## Ba2InSbO6 [P4/mmm]
PBE+D3(BJ) results
theoretical band gap E_g: 0.00 eV

## In6GaSbAs6 [R3m], at 0.5 GPa
WC results
theoretical band gap E_g: 0.00 eV

## hexagonal BN, +2% uniaxial strain along [11-20]
GFN1-xTB (tight binding) results
theoretical band gap E_g: 3.29 eV
experiment: unstrained BN (hexagonal, P63/mmc): band gap 6.4 eV (approximate)

## In6AlP3Sb4 [R3m]
HSE03 results
theoretical band gap E_g: 0.00 eV